Crystal; Symmetry; Method; Bulk modulus [GPa]
Cd5 Hg2 Se1 Te6; No. 44; PET-OMAD-S+D3(BJ) (machine-learned potential); 46
ordered MnCd0.5Zn0.5; No. 123; PET-OMat-S (machine-learned potential); 79
antiperovskite La3InN; No. 221; PBE; 66
cadmium lead arsenide CdPbAs2; No. 115; PET-MAD-S 1.6 (machine-learned potential); 50